{"compound": "sodium hexafluoroarsenate (NaAsF6)", "space_group": "R-3, #148", "method": "DFT-PBEsol", "remark": "without LO-TO splitting", "highest zone-center phonon [cm-1]": 669}
{"compound": "gallium(III) telluride (Ga2Te3)", "space_group": "I4_1md, #109", "method": "DFT-PBEsol", "highest zone-centre vibration of the computed cell [cm⁻¹]": 252.5}
{"compound": "CsErS2", "space_group": "R-3m, #166", "system": "-2.4% (0001) biaxial strain", "method": "PET-OMat-S (machine-learned potential)", "lowest optical phonon at the zone centre (negative if imaginary) [cm⁻¹]": 50.43}
{"compound": "Ta2Si", "space_group": "I4/mcm", "system": "-1.2% biaxial strain in the (110) plane", "method": "DFT-r2SCAN", "density of states within about 0.2 eV of the Fermi level [states/eV per atom]": 0.488, "energy relative to the unstrained cell [meV/atom]": 6.562, "mean in-plane stress, positive in tension [GPa]": -5.593}
{"compound": "BaNaAuF6", "space_group": "C2, #5", "method": "DFT-HSE06", "computed band gap [eV]": 4.02}
{"compound": "AlB4N3P2", "space_group": "Cm", "method": "DFT-PBEsol", "formation energy [eV/atom]": -0.52}
{"compound": "NbIrAgAl", "space_group": "F-43m", "method": "DFT (LDA)", "density of states within about 0.2 eV of the Fermi level [states/eV per atom]": 0.442, "mean Fermi velocity [10⁵ m/s]": 1.941}
{"compound": "TiPtAl2", "space_group": "P4/mmm, #123", "system": "constrained to the TiNiAl2 lattice", "method": "PBEsol+DMFT", "largest lasting moment of a d shell in the paramagnet [μB]": 0.087, "largest instantaneous moment of a d shell [μB]": 1.625, "mass enhancement of the quasiparticles": 1.102}